- Ba3Sc2BiO9 (space group P-3m1), neutral Sc-on-Ba antisite (site 1 of 2), 30-atom cell: GGA-PBEsol density of states within about 0.4 eV of the Fermi level 0.490 states/eV per atom
- Nb3TiC2N2 (space group R3m, no. 160), neutral vacant Ti site (VTi), 32-atom supercell: HSE density of states within about 0.4 eV of the Fermi level 0.250 states/eV per atom